Formula	Symmetry	Functional	Remark	Threshold energy for direct absorption of 1 per micrometer [eV]	Computed offset of the absorption onset above the band gap [eV]	Threshold energy for direct absorption of 10 per micrometer [eV]	Direct absorption coefficient at 589 nm [per μm]	Ideal solar cell efficiency for a 0.5 μm thick absorber with direct absorption only [%]
monoclinic Co1 O5 Sc1 Sr2	P21	r²SCAN+U shifted to the HSE06 gap	-	3.44	0.01	3.64	0.00	1.5
monoclinic Co1 Li4 O6 Sn1	C2	r²SCAN+U shifted to the HSE06 gap	-	3.33	0.17	3.52	0.00	2.0
triclinic C11H20Cl3GaN2	P-1	r²SCAN+rVV10 shifted to the HSE06 gap	-	5.28	0.07	5.30	0.00	0.0
orthorhombic Ag1 Br4 Cu2 Tl1	I222	r²SCAN+rVV10 shifted to the HSE06 gap	-	3.78	0.46	3.99	0.00	0.3
tetragonal BIT	-	r²SCAN shifted to the HSE06 gap	-	4.03	1.20	4.35	0.00	0.2
rhombohedral As3 Hf2 Na1 O12	R-3c	r²SCAN shifted to the HSE06 gap	-	6.91	0.71	7.25	0.00	0.0
tetragonal lithium aluminum iodide	I-4	r²SCAN shifted to the HSE06 gap + SOC	-	4.46	0.13	4.70	0.00	0.0
triclinic Cd1 O7 Rb4 Si2	P-1	r²SCAN shifted to the HSE06 gap	-	4.96	1.07	5.83	0.00	0.0
CsRbPtF6	P-31c	r²SCAN shifted to the HSE06 gap	-	5.16	0.08	7.60	0.00	0.0
tetragonal Ag1 Bi1 O8 Se2	I-4	r²SCAN shifted to the HSE06 gap	-	3.88	0.27	4.17	0.00	0.1
β-LVOP	-	r²SCAN+U shifted to the HSE06 gap	-	3.72	0.32	5.11	0.00	0.7
triclinic Na1 O8 Pr1 Se2	P-1	r²SCAN shifted to the HSE06 gap	4f levels left out	6.35	0.57	6.94	0.00	0.0
triclinic H1 O5 P1 Pt1	P-1	r²SCAN shifted to the HSE06 gap	-	3.49	0.20	3.77	0.00	1.4
monoclinic Cl1 F6 Fe1	P21	r²SCAN+U+rVV10 shifted to the HSE06 gap	-	5.11	0.05	5.79	0.00	0.0
rhombohedral B15 K7 Lu2 O30 Sr1	R32	r²SCAN shifted to the HSE06 gap	-	6.97	0.77	8.02	0.00	0.0
trigonal Cl6 In1 Li1 Sn1	P-31c	r²SCAN+rVV10 shifted to the HSE06 gap	-	3.41	0.14	3.57	0.00	1.6